Task: estimate the HSE06 ΔSCF on r2SCAN+rVV10 geometries result for a surface N atom (bonded to 2 Si, and to Si of the adsorbate; 1.3 Å below the adsorbate-free surface's top heavy atom) beside the adsorbed product of the step N-H* + N-SiH(NMe2)2* → (N)2SiH(NMe2)* + HNMe2 (earlier: SiH(NMe2)3 binds at N-H and loses NMe2 as HNMe2) on β-Si3N4 (0001) with surface densities of 6.0 nm⁻² for NH2 and 6.0 nm⁻² for NH (coverage 0.67 × 10¹⁴ cm⁻²) (remark: its lab check passed, but had no case like this; the product may have lower forms).
Answer: BE(N 1s) relative to E_vac of the surface prior to adsorption (single-line experimental calibration) 400.82 eV and EB(N 1s) − EB(substrate N 1s) 0.38 eV

Q: What does RPBE ΔSCF on r2SCAN+rVV10 geometries give for a surface Mo atom (bonded to 10 Mo, and to I of the adsorbate; level with the adsorbate-free surface's top heavy atom; one of 3 alike) beside reacted HI (split into I (on Mo) and H (on Mo)) on clean Mo(110) surface (coverage 0.89 × 10¹⁴ cm⁻²) (remark: its lab check passed, but had no case like this; other products may be lower)?
A: The Mo 3d5/2 binding energy (referenced to the Fermi level, calibrated to one measured line) is 227.66 eV and the EB(Mo 3d5/2) − EB(substrate Mo 3d5/2) is -0.23 eV.

Q: What does HSE06 on r2SCAN+rVV10 geometries give for wurtzite-structure GaN with 33.3% of its cation sites occupied by Sc ((0001) film, biaxial strain ε = -1%, one Ga32Sc16N48 quasirandom cell, lowest-lying unconstrained +P to −P path found, 48 f.u.)?
A: The calculated energy band gap (at the transition state) is 3.4 eV.

Q: What does LAK + Landauer transport give for fcc Rh Σ5 (210)[001] symmetric tilt grain boundary with Mg segregant (substituted for Rh, areal solute concentration 1.24 atoms/nm²) (remark: the same calculation in r2SCAN missed its lab check on pure metals' clean boundaries; may not be converged)?
A: The segregation-induced change in GB specific resistance is 0.067 fΩ m², the specific resistance is 0.368 fΩ m², the mean reflection coefficient for electrons is 46.6 % and the ballistic Landauer conductance per unit area is 1.266 ×10¹⁵ S/m².

Task: estimate the LAK on r2SCAN geometries result for an O atom (bonded to 2 In and 2 Ga; 3.35 Å from the defect) at interstitial H (charge -1; as a hydroxyl; nearest metals Ga at 2.5 Å, Ga at 2.5 Å, Ga at 2.7 Å, Ga at 3.0 Å and Ga at 3.1 Å) in amorphous In-Ga-O with In:Ga = 1:5 (remark: such values missed their lab check; a learned potential made the glass; metals trap two of the electrons, and in HSE06 such forms are almost never as stable as charge +1; includes a lasting rearrangement of the glass).
Answer: ¹⁷O C_Q 2.16 MHz

Q: What does RPBE give for a 2-atom Ru cluster on bare TiN(100) (lowest form found, unreacted with the surface) (remark: the same calculation in r2SCAN+rVV10 missed its lab check)?
A: The cluster binding energy per atom vs. separated adatoms on the surface (positive = bound) is 0.47 eV, the dissociation energy for loss of one atom as an isolated adatom is 0.93 eV, the energy per atom above the bulk-metal reference is 2.37 eV and the binding energy per atom relative to free atoms (positive = bound) is 3.61 eV.

Task: estimate the r2SCAN result for an O atom (bonded to 2 In and 2 Zn at 2.00 to 2.18 Å) in a-InGaZnO4 (cooling rate 270 K/ps) (pristine structure from quench run 5) (remark: such values missed their lab check; a learned potential made the glass).
Answer: ¹⁷O C_Q 1.72 MHz and quadrupolar asymmetry 0.76

Q: What does HSE06+D3(BJ) give for an O vacancy with added N near the interface of amorphous HfO2 on monolayer WSe2 (2.0 Å from interface 1 on the amorphous HfO2 side) (remark: one site in one model)?
A: The total spin moment in charge state +1 is 0.00 μB, the N–O bond length, the shortest bond of the N atom, in charge state +1 is 1.455 Å and the IAO atomic charge of N for the defect in charge state +1 is -0.57 e.

Q: What does ωB97M-V//ωB97X-D3(BJ) give for the gas-phase dissociative ionization e⁻ + SiMe2(OEt) → SiMe(OEt)⁺ + CH3 + 2 e⁻ (remark: not checked against measurements)?
A: The thermodynamic threshold (T = 0 K) is 9.91 eV.

Task: estimate the r2SCAN on HSE06 geometries result for a lithium-on-indium substitution in bixbyite In2O3 in Ia-3, no. 206 (charge -1, spin 1/2, on the In site with 6 O at a mean 2.19 Å, about C1 symmetry, nucleus: In with 6 O at 2.11 to 2.20 Å, 2.17 Å from the atom with the most spin) (remark: this charge is never the stable one).
Answer: indium-115 quadrupole coupling constant eQV_zz/h -141 MHz and spin-up minus spin-down electron count in the atom's Voronoi cell -0.009 electrons

Task: estimate the transition-state theory on r2SCAN on r2SCAN+rVV10 geometries result for one N2 molecule in hydrogenated amorphous carbon with 36 atomic percent hydrogen (simulated as C96H54) (remark: not checked against measurements; the glass is a bond-switching model; for the intact gas, which may also react with the glass; uncertain by an order of magnitude or more; a real film may be far more permeable).
Answer: common logarithm of the infinite-dilution permeability in mol m⁻¹ s⁻¹ Pa⁻¹ at T = 25 °C (median of 5 supercells) -52.0, common logarithm of the infinite-dilution permeability in mol m⁻¹ s⁻¹ Pa⁻¹ at T = 200 °C (median of 5 supercells) -38.4 and common logarithm of the infinite-dilution permeability in mol m⁻¹ s⁻¹ Pa⁻¹ at T = 400 °C (median of 5 supercells) -31.4

Task: estimate the LC-ωPBE-D3(BJ)/SMD//B3LYP-D4 with no outer waters result for the aqueous conversion of [Fe(C3H3O4)(H2O)5]²⁺ (octahedral, sextet, ligand bound by 1 carboxyl O, protonated at carboxyl O) to [Fe(C3H3O4)(H2O)4]²⁺ (octahedral, sextet, ligand bound by 2 carboxyl O, protonated at carboxyl O) (balanced by liquid water; ligand, in any protonation state: malonate) (remark: not checked against measurements).
Answer: ΔG°(25 °C) -4.2 kJ mol⁻¹

Q: What does harmonic transition-state theory on r2SCAN+rVV10//rev-vdW-DF2 give for the surface step SiCH3* + H* → CH4* + Si* over Si-terminated WSi2(112) (tetragonal phase) (remark: the same calculation in rev-vdW-DF2 missed its lab check on barriers)?
A: The log10 of the forward rate constant in site⁻¹ s⁻¹ at 200 °C and unit coverages is -12.7, the log10 of the forward rate constant in site⁻¹ s⁻¹ at 300 °C and unit coverages is -8.1, the log10 of the forward rate constant in site⁻¹ s⁻¹ at 400 °C and unit coverages is -4.9 and the base-10 logarithm of the per-site reverse rate constant in s⁻¹ at 300 °C and unit coverages is -4.8.

Task: estimate the PBEsol ΔSCF on r2SCAN+rVV10 geometries result for a C atom (in C3H9Al; bonded to 3 H and Al; C-Al 2.03 Å) of the adsorbed product of the step O-SiMe3* + Al2Me6 → O-Al2Me5* + SiMe4 (earlier: SiMe3(NMe2) binds at O-H and loses NMe2 as HNMe2) on α-cristobalite SiO2(101) with 4.9 single silanols per nm² (coverage 0.61 per nm²) (remark: its lab check passed, but had no case like this; the product may have lower forms).
Answer: BE(C 1s) relative to E_vac of the surface prior to adsorption (single-line experimental calibration) 289.72 eV

Q: What does r2SCAN ΔSCF give for a Ga atom (neighbours O at 1.84, 1.87 and 1.93 Å; H at 1.55 Å; nearest metal Zn at 3.15 Å; 1.55 Å from the defect) at an O vacancy holding one H (charge -1; as H on metal; the missing O was bonded to 2 Ga and 2 Zn; nearest metals Ga at 1.8 Å, Zn at 2.6 Å, Zn at 2.8 Å, Zn at 3.3 Å and Zn at 3.4 Å) in amorphous Ga-Zn oxide (Ga:Zn = 1:2) (remark: not checked against measurements; a learned potential made the glass; metals trap two of the electrons, and in HSE06 such forms are almost never as stable as charge +1; includes a lasting rearrangement of the glass; without the cell's charged background, about 0.2 eV higher per unit of positive charge)?
A: The Ga 2p chemical shift in binding energy, referenced to the average of all Ga sites in the defect-free film is 0.07 eV.

Q: What does r2SCAN+SOC + a Boltzmann size-effect model give for tetragonal HfCo2Si2 in I4/mmm, no. 139 (monocrystalline, zero surface specularity, mean over crystallographic orientations) (remark: not checked against measurements; its bulk resistivity comes from a calculation that missed its lab check)?
A: The 295 K resistivity of a 5 nm-thick film is 29.3 μΩ-cm, the 295 K resistivity of a 10 nm-thick film is 22.2 μΩ-cm, the 295 K resistivity of a 20 nm-thick film is 18.4 μΩ-cm and the 295 K resistivity of a 50 nm-thick film is 16.1 μΩ-cm.

Task: estimate the r2SCAN ΔSCF on r2SCAN+rVV10 geometries result for a C atom (bonded to H, 2 C and Hf; one of 5 alike) of intact adsorbed HfCp(NMe2)3 on (0001) face of ruthenium with 25% of its hcp hollows filled by oxygen in a 2×2 superstructure (coverage 0.99 × 10¹⁴ cm⁻²) (remark: its lab check passed, but had no case like this).
Answer: C 1s binding energy (referenced to the Fermi level, calibrated to one measured line) 284.59 eV

Task: estimate the r2SCAN ΔSCF on HSE06 geometries result for a Si atom (bonded to 4 N at 1.70 to 1.87 Å; 3.1 Å from the defect's centre; 2.2 Å into the amorphous Si3N4 from the interface at the metal face (0001) of Al0.25Ga0.75N) at an N dangling bond (backed by two Si) (charge +1; 3.5 Å into the amorphous Si3N4 from the interface at the metal face (0001) of Al0.25Ga0.75N) in a stack of slab of Al0.25Ga0.75N with Si3N4-covered polar faces (remark: atoms' shifts narrowly missed their lab check; one small model of the interface; the frozen core made Si's shifts 12% too large in test molecules).
Answer: defect-induced shift in the Si 2p binding energy of the same atom 0.40 eV

Q: What does r2SCAN+rVV10 give for AlN in the NaCl (B1) structure containing 4.17% zinc and 4.17% zirconium on the metal sites (zero external stress, random alloy modelled by one Al44Zn2Zr2N48 SQS) (remark: this method missed its lab check)?
A: The energy relative to the wurtzite-type (B4) structure is 314.3 meV per formula unit.

Q: What does ωB97M-V//ωB97X-D3(BJ) give for gaseous GeMe3Cl (name: chlorotrimethylgermane) (remark: the ion is at best metastable)?
A: The Ge 4p character of the excess-electron orbital in the fragmented anion is 66 %, the C 2p character of the excess-electron orbital in the fragmented anion is 12 %, the H 1s character of the excess-electron orbital in the fragmented anion is 9 %, the Ge 4s character of the excess-electron orbital in the fragmented anion is 9 % and the r_rms of the excess-electron orbital (fragmented anion) is 1.9 Å.

Task: estimate the PBE0-D3(BJ)//ωB97X-D3(BJ) result for gaseous SiHF2I (name: difluoroiodosilane).
Answer: vertical IP 10.39 eV and adiabatic ionization energy 9.99 eV

Task: estimate the r2SCAN+rVV10//rev-vdW-DF2 result for scission of CH3CH* into CH2CH* and H* on γ-TiAl(110) terminated by Al (remark: the same calculation in rev-vdW-DF2 missed its lab check; the slab's lower magnetic state isn't used).
Answer: activation energy from the adsorbed reactant 1.16 eV

Q: What does transition-state theory with Eckart tunneling on ωB97M-V//ωB97X-D3(BJ) give for the gas-phase reaction SiCl3(CH2CH2CH3) + Si(O)(OSiH3)3 → SiCl3(CHCH2CH3) + Si(OH)(OSiH3)3 (second reactant: a molecular model of a non-bridging oxygen, which is an Si-O radical; surface modeled: silica) (remark: not checked against measurements; overstated, as the saddle lies below the reactants)?
A: The log10 of the high-pressure-limit rate constant (cm³ molecule⁻¹ s⁻¹) at 100 °C is -15.0, the log10 of the high-pressure-limit rate constant (cm³ molecule⁻¹ s⁻¹) at 200 °C is -15.5, the log10 of the high-pressure-limit rate constant (cm³ molecule⁻¹ s⁻¹) at 300 °C is -15.8 and the log10 of the high-pressure-limit rate constant (cm³ molecule⁻¹ s⁻¹) at 400 °C is -16.0.

Q: What does HSE06 (relaxed in HSE06) give for oxygen vacancy in amorphous In–Zn–O (In:Zn = 1:5) (N = 150 atoms, sample 1, EF − E_CBM = 0, with respect to ½O2) (remark: a learned potential made the glass; not checked against measurements; corrected for the glass's own relaxation)?
A: The sum of the lowest formation energy and the long-range migration barrier, charge +2 is 3.00 eV.

Q: What does HSE06 on r2SCAN geometries give for a-C:H (36% H) containing one added In atom (εF = Eg/2, referenced to the VBM) (remark: not checked against measurements; the glass is a bond-switching model; the cell was lower at charge 0, which isn't counted)?
A: The equilibrium charge state is 1 e.

Q: What does r2SCAN+rVV10 give for the etch step (*Ge)2(*SiCl)SiCl + HCl(g) → (*Ge)(*SiCl)SiCl2 + *GeH (HCl breaking the Si-Ge back bond; Ge in place of two of the site's Si neighbours) on (100) silicon with a 2×1 dimer reconstruction and every dimer atom singly Cl-terminated (1.18 nm² slab model)?
A: The Si-Cl distance at the transition state (a bond that the reaction forms) is 2.94 Å, the Ge-H distance at the transition state (a bond that the reaction forms) is 1.76 Å, the chlorine–hydrogen separation in the transition state for the bond that breaks is 1.83 Å, the silicon–germanium separation in the transition state for the bond that breaks is 2.78 Å and the transition-state imaginary frequency ν‡ (lower limit) is 473 1/cm.

Task: estimate the PBEsol on r2SCAN geometries result for Y on Ta's site at the coherent twin boundary on (112) in Ta in Im-3m (after sliding sideways from the ideal structure) (remark: not checked against measurements; the reference site may not be converged).
Answer: E_seg at the site nearest the fault plane, negative for binding -0.218 eV

Task: estimate the harmonic transition-state theory on rev-vdW-DF2 result for O–P bond scission of PO* to O* + P* over the Al termination of Al3Ta(110) (remark: this method missed its lab check on barriers; the saddle is mainly another motion than the bond's breaking).
Answer: log10 of the rate constant of the forward reaction in s⁻¹ at 200 °C 11.1, log10 of the rate constant of the forward reaction in s⁻¹ at 300 °C 11.4, log10 of the rate constant of the forward reaction in s⁻¹ at 400 °C 11.5 and base-10 logarithm of the per-site reverse rate constant in s⁻¹ at 300 °C and unit coverages -1.2

Q: What does r2SCAN give for the Cu-B pair (Cu on Al's site and interstitial B) in cubic Al in Fm-3m, no. 225 (separated by 4.41 Å, 1 host atom adjacent to both, 6 Al around B, 108-site supercell) (remark: not checked against measurements; may not be converged with the k-mesh)?
A: The binding energy (positive for attraction) is 0.018 eV.

Task: estimate the HISS result for a vacant zirconium site in monoclinic ZrO2 in P21/c, no. 14 (net magnetization 0 μB (q = 0), 1 μB (q = -1)) (remark: a lower electronic state was found; one vibration describes it poorly; from an extrapolated curve; such values missed their lab check).
Answer: Huang-Rhys parameter for charge state -1, from the relaxed geometry of charge state 0 140

Task: estimate the PBEsol result for wurtzite-structure AlN with 8.33% of its cation sites occupied by Sc ((0001)-oriented film at +1% biaxial strain, single Al44Sc4N48 special quasirandom structure) (remark: not checked against measurements).
Answer: ε⊥(0) relative to c at fixed strain 8.86 and ε33^S (static) 11.04

Task: estimate the r2SCAN result for the Σ9(221)[1-10] STGB in CsCl-type RuAl with S substituted for Al (3.75 solute atoms/nm²) (remark: the solute changed the boundary's structure).
Answer: min. S-Ru interatomic distance, d_min 2.23 Å, min. S-Al interatomic distance, d_min 2.49 Å, Bader partial charge on the S solute -0.94 e and expansion normal to the boundary relative to the clean boundary -0.02 Å